First-principles data

solid Ru(C4H6)(CO)3 (C4H6 has SMILES C=CC=C), molecular crystal, space group Pnma, 4 formula units per primitive cell, hypothetical packing copied from the Fe analogue / rev-vdW-DF2 / mean Ru-C bond length: 2.088 Å / shortest intermolecular oxygen–hydrogen contact distance: 2.42 Å / shortest intermolecular oxygen–carbon contact distance: 3.18 Å / shortest intermolecular carbon–hydrogen contact distance: 2.89 Å / shortest intermolecular ruthenium–carbon contact distance: 4.35 Å